## ordered Hg₀.₅Zn₀.₅As₂ [P1]
DFT-HSE06 results
calculated E_g: 0.47 eV